{"compound": "tetragonal Zn₂BeS₃", "space_group": "P4̄m2", "method": "HSE06", "magnetic moment [μB/atom]": 0.0}